Computed values

At the HSE06 hybrid DFT level, rhombohedral Ba2CuPPd6 (R-3m, no. 166) shows a calculated band gap of 0.0 eV.
At the DFT (PBEsol) level, a (010)-oriented surface of orthorhombic In3NP2 (Imm2, no. 44) (11.9 Å thick film) (remark: doubtful: the gap is so narrow that the bands may be crossed or inverted) shows a calculated band gap of 0.1 eV.
At the r²SCAN+SOC level, monoclinic Pt2TiZn2 (C2/m, no. 12) shows a calculated band gap of 0.0 eV.
At the HSE06 hybrid DFT level, a (110)-oriented film of AgHfMgZr (~9 Å thick, outermost Ag replaced by Au) shows a calculated band gap of 0.0 eV.
At the HSE06 hybrid DFT level, a (11-20)-oriented surface of trigonal BaGe2YZn2 (P-3m1, no. 164) (6.4 Å thick film) shows a calculated band gap of 0.0 eV.
At the HSE06 hybrid DFT level, SrFe2O6 (P-31m) (remark: not the ground state; doubtful) shows a calculated band gap of 2.4 eV.
At the HSE06+D3(BJ) level, tetragonal INU (P4/nmm, no. 129) (remark: doubtful) shows a calculated band gap of 1.0 eV.
According to HISS, rhombohedral Au2CTi2 (R-3m, no. 166) has a calculated band gap of 0.0 eV.